formula; system; theory; remark; EB(O 1s) (adsorbate-free surface E_vac = 0, calibrated to one experimental line) [eV]; O 1s binding energy shift relative to the substrate peak [eV]; ΔBE_initial(O 1s) vs. substrate peak [eV]; final-state contribution to the O 1s core-level shift relative to the substrate peak [eV]
hydroxyl-covered α-Al2O3(1-102) bearing 4.1 bridging and 4.1 terminal OH per nm²; "O atom (bonded to H and C, and to Al of the surface; donating an H bond to O) of intact adsorbed acetic acid, adsorbate coverage of 0.82 per nm²"; r²SCAN ΔSCF on r²SCAN+rVV10 geometries; a bond of the surface opens; 537.70; 1.88; 1.55; 0.33